Computed values

formula; system; functional; shortest Co-Cu distance from the solute [Å]; Bader charge of the Co solute [e]; Hirshfeld magnetic moment of the Co solute [μB]; Voronoi volume of the Co solute [Å³]
Co in the Σ5 (001) twist grain boundary of FCC Cu; most stable site, one solute atom per 0.64 nm²; r2SCAN meta-GGA; 2.59; 0.24; 1.93; 13.1